3C-SiC (space group F-43m, No. 216), Fe dopant on a C site (FeC), charge state +2, 2 unpaired electrons, off-site Fe resembling a vacancy-interstitial pair, free-carrier scattering neglected, defect concentration 1 × 10²⁰ cm⁻³ by HSE06 (partly with r2SCAN force constants) + T-matrix and Boltzmann transport (remark: the same calculation in r2SCAN missed its lab check on dopants that give free carriers; leaves out scattering by the defect's spin or reorientation; may not be converged in the phonon mesh; from a small supercell, whose images affect the defect strongly) → lattice thermal conductivity κ_L at room temperature in the mass-only approximation for defect scattering 286 W/(m K)